Computed values

According to MACE-MPA-0 (machine-learned potential), CdSSe2Zn2 (space group #44) has a V/N of 24.5 Å³ per atom.

At the r2SCAN meta-GGA level, C5FeSe5 (space group #15) shows an effective mass of electrons of 3.13 mₑ.

According to optB88-vdW, Ba2BiO9ScTi2 (space group #65) has an effective mass of electrons of 0.62 mₑ.

According to PET-OMAD-S (machine-learned potential), Se4WZn (space group #9) has a Voigt–Reuss–Hill shear modulus of 15.29 GPa, a Hill-averaged Young's modulus of 39.47 GPa, a largest normal-mode wavenumber at the simulation cell's Brillouin-zone center of 292.6 cm⁻¹, a configurational energy (P2/c ordering taken as zero) of -16.65 meV per atom, a ν (Hill average) of 0.290 and a longitudinal sound speed in the polycrystalline material of 2.714 km/s.